- trigonal B4N3P (#156): PET-OMat-S (machine-learned potential) Hill shear modulus 99.76 GPa, Young's modulus (Voigt–Reuss–Hill average) 265.3 GPa, elastic constant C11 320.0 GPa, elastic constant C12 256.0 GPa, elastic constant C13 127.6 GPa, elastic constant C33 721.8 GPa